Simulation summary

Σ3 (111)[11̄0] STGB in fcc Au, 0 K tensile test along the GB normal without lateral cell relaxation, 450 eV cutoff, 12-site bicrystal with a minimum width of 2.9 Å and a boundary every 14 Å by r2SCAN (remark: a rearranged structure's, as it gave way in part first, so it may depend much on the loading steps) -> mean lateral stress (at the highest normal stress, tension positive) 11.3 GPa, shear stress on the boundary plane (at the highest normal stress) 0.4 GPa
Ru replacing Cu at the Σ5 [001](310) symmetrical tilt boundary of fcc Cu, 40-site bicrystal (narrowest width 3.6 Å, GBs 12 Å apart) with one Ru per 0.20 nm² of GB, stretched normal to the GB plane at 0 K with the lateral cell vectors frozen by r2SCAN -> mean lateral stress (at the highest normal stress, tension positive) 13.2 GPa, shear stress on the boundary plane (at the highest normal stress) 0.0 GPa